First-principles data

Within HISS, Mg5TiIr6 (Immm) is found to have a calculated band gap E$_{g}$ of 0.0 eV. Within r2SCAN+D3(BJ), Se substituting for Te (4-fold site) in PdTe4 (Pmna) (1 in 32) is found to have a DOS within ~0.4 eV of E$_{F}$ of 0.470 states/eV per atom.